First-principles data

Q: What does PBEsol give for the band of the antisymmetric deformation of CH3 bonded to Si (24 modes per cell) on α-cristobalite SiO₂(101) surface with 2.4 trimethylsiloxy and 2.4 OH groups per nm² (cell covering 1.6 square nanometres) (remark: not checked against measurements; one of several forms of this termination)?
A: The IR intensity per cell with the field normal to the surface is 22 km/mol.

Task: estimate the PBEsol result for the band of the Ge-Si stretch of SiH3 bonded to Ge (mixed with the motion of the slab's own bonds; one mode per cell) at the reacting site before the step SiH3* → SiH* + H2(g) (at two bonded surface atoms (Ge-SiH3 and Ge-H)) on (110)-oriented silicon with hydrogen surface termination outside the reaction site (cell covering 1.3 square nanometres) (remark: not checked against measurements; rough, from few k-points).
Answer: integrated IR absorption intensity per cell, summed over both in-plane polarisations 1.0 km/mol

Task: estimate the PBEsol result for the band of the O-H stretch of hydrogen-bonded OH bonded to two Al and Mo (the lower in wavenumber of 2 such; one mode per cell) at the reacting site after the step O-H* + MoOCl4 → O-MoOCl3* + HCl on surface-hydroxylated α-Al₂O₃(0001) with bridge-bonded OH at an areal density of 15.3 nm⁻² (cell covering 1.4 square nanometres) (remark: not checked against measurements; the product may have lower forms).
Answer: IR intensity per cell with the field normal to the surface 2.6 km/mol

Task: estimate the PBEsol result for the band of the bend of OH bonded to two Hf (the 4th highest in wavenumber of 4 such; one mode per cell) at the reacting site after the step O-H* + Hf(OMe)4 → O-Hf(OMe)3* + MeOH on (1̄11) facet of monoclinic HfO₂ hydroxylated to 2.3 terminal and 2.3 bridging OH sites per nm² (cell covering 1.3 square nanometres) (remark: not checked against measurements; the product may have lower forms).
Answer: IR intensity per cell with the field normal to the surface 33 km/mol

Q: What does PBEsol give for the band of the antisymmetric N-H stretch of NH2 bonded to Mo (one mode per cell) at the reacting site after the step N-MoCl4* + NH3 → N-MoCl3(NH2)* + HCl (earlier: MoCl5 binds at N-H and loses Cl as HCl; one surface proton had also moved) on β-Si₃N₄(0001) covered with NH₂ (6.0 nm⁻²) and NH (6.0 nm⁻²) (cell covering 1.5 square nanometres) (remark: not checked against measurements; the product may have lower forms)?
A: The IR intensity per cell with the field normal to the surface is 0.0 km/mol.